| compound | space group | functional | result |
|---|---|---|---|
| C₁₅H₁₂N₄O₄ | P1̄ | r2SCAN+rVV10 shifted to the HSE06 gap | refractive index at 589 nm (at 36° from c) 1.52; refractive index at 589 nm (at 15° from b) 2.01; refractive index at 589 nm (at 49° from a) 2.10 |
| Ba₂GeTe₃ | C2/c | r2SCAN+rVV10 shifted to the HSE06 gap | refractive index at 589 nm (along b) 2.93; refractive index at 589 nm (perpendicular to the bc plane) 3.21; refractive index at 589 nm (along c) 3.39 |
| Fr₃OsO₄ | I4/mmm | r2SCAN shifted to the HSE06 gap | refractive index at 589 nm (across c) 1.99; refractive index at 589 nm (along c) 1.77 |
| C₁₄H₁₄Cl₂Sn | C2/c | r2SCAN+rVV10 shifted to the HSE06 gap | refractive index at 589 nm (along b) 1.83; refractive index at 589 nm (at 15° from c) 1.92; refractive index at 589 nm (at 18° from a) 2.06 |
| Li3Ge3P7 | P21/m | r2SCAN shifted to the HSE06 gap | refractive index at 589 nm (perpendicular to the ab plane) 3.18; refractive index at 589 nm (along a) 3.54; refractive index at 589 nm (along b) 3.57 |
| TlCaSeBr | R3m | r2SCAN+rVV10 shifted to the HSE06 gap | refractive index at 589 nm (across c) 2.41; refractive index at 589 nm (along c) 2.44 |
| CaCd₂TeO₆ | P2₁/c | r2SCAN shifted to the HSE06 gap | refractive index at 589 nm (perpendicular to the ab plane) 1.97; refractive index at 589 nm (along a) 1.99; refractive index at 589 nm (along b) 1.99 |
| Tl₅PS₄Br₂ | Amm2 | r2SCAN+rVV10 shifted to the HSE06 gap | refractive index at 589 nm (along a) 2.69; refractive index at 589 nm (along b) 2.78; refractive index at 589 nm (along c) 2.56 |